Calculations on LaRuAsO (space group P4/nmm) with HSE06 yield a density of states within about 0.2 eV of the Fermi level of 0.164 states/eV per atom.